Calculated properties

Task: estimate the DFT-r2SCAN result for monoclinic Nb<sub>5</sub>SrSe<sub>8</sub> (space group No. 12) (remark: the magnetic order is undecided).
Answer: largest atomic magnetic moment 0.18 μ_B, μ<sub>0M</sub> 0.00 T, magnitude of the spin polarisation P at the Fermi energy 0.00 % and ferromagnetic stabilization energy relative to the lowest competing magnetic order 0.0 meV per magnetic atom

Task: estimate the r²SCAN+U result for Sr2Cu(AsO4)2 (space group C2/m).
Answer: largest atomic magnetic moment 0.71 μ_B, μ<sub>0M</sub> 0.00 T and ferromagnetic stabilization energy relative to the lowest competing magnetic order -10 meV per magnetic atom

Q: What does DFT-r2SCAN give for hexagonal Fe<sub>3</sub>ScSi<sub>2</sub> (space group No. 191)?
A: The largest atomic magnetic moment is 2.21 μ_B, the μ<sub>0M</sub> is 0.00 T, the magnitude of the spin polarisation P at the Fermi energy is 0.00 % and the ferromagnetic stabilization energy relative to the lowest competing magnetic order is -81 meV per magnetic atom.

Task: estimate the DFT-r2SCAN result for rhombohedral Ca<sub>2</sub>Na<sub>5</sub> (space group No. 166) (remark: the magnetic order is undecided).
Answer: largest atomic magnetic moment 0.06 μ_B, μ<sub>0M</sub> 0.01 T and magnitude of the spin polarisation P at the Fermi energy 7 %

Task: estimate the DFT-r2SCAN result for tetragonal GdBa<sub>2</sub>O<sub>4</sub> (space group No. 139).
Answer: largest atomic magnetic moment 6.64 μ_B, μ<sub>0M</sub> 0.54 T, magnitude of the spin polarisation P at the Fermi energy 100 % and ferromagnetic stabilization energy relative to the lowest competing magnetic order 16 meV per magnetic atom

Task: estimate the DFT-r2SCAN result for cubic Co<sub>2</sub>Y<sub>2</sub>O<sub>7</sub> (space group No. 227).
Answer: largest atomic magnetic moment 0.96 μ_B, μ<sub>0M</sub> 0.00 T and ferromagnetic stabilization energy relative to the lowest competing magnetic order -9 meV per magnetic atom

Task: estimate the DFT-r2SCAN result for hexagonal Zn<sub>2</sub>YBaGe<sub>2</sub> (space group No. 194).
Answer: largest atomic magnetic moment 0.10 μ_B, μ<sub>0M</sub> 0.05 T and magnitude of the spin polarisation P at the Fermi energy 24 %

Q: What does r²SCAN+U give for monoclinic V<sub>6</sub>Mg<sub>2</sub>Cu<sub>8</sub>BaO<sub>26</sub> (space group No. 6)?
A: The largest atomic magnetic moment is 0.66 μ_B, the μ<sub>0M</sub> is 0.00 T and the ferromagnetic stabilization energy relative to the lowest competing magnetic order is -17 meV per magnetic atom.

Q: What does r²SCAN+U give for cryolite-type CuNa<sub>3</sub>F<sub>6</sub> (remark: the magnetic order is undecided)?
A: The largest atomic magnetic moment is 1.23 μ_B, the μ<sub>0M</sub> is 0.20 T and the ferromagnetic stabilization energy relative to the lowest competing magnetic order is 0.0 meV per magnetic atom.

Task: estimate the DFT-r2SCAN result for orthorhombic Sc<sub>4</sub>C<sub>2</sub>S (space group No. 63).
Answer: largest atomic magnetic moment 0.13 μ_B, μ<sub>0M</sub> 0.00 T, magnitude of the spin polarisation P at the Fermi energy 0.00 % and ferromagnetic stabilization energy relative to the lowest competing magnetic order -24 meV per magnetic atom

Q: What does DFT-r2SCAN give for monoclinic Y<sub>3</sub>Gd<sub>5</sub>O<sub>12</sub> (space group No. 5) (remark: the magnetic order is undecided)?
A: The largest atomic magnetic moment is 6.86 μ_B, the μ<sub>0M</sub> is 0.00 T and the ferromagnetic stabilization energy relative to the lowest competing magnetic order is -4 meV per magnetic atom.

Q: What does r²SCAN+rVV10 give for Sr2RhO3 (space group Immm)?
A: The largest atomic magnetic moment is 0.43 μ_B, the μ<sub>0M</sub> is 0.00 T and the ferromagnetic stabilization energy relative to the lowest competing magnetic order is -7 meV per magnetic atom.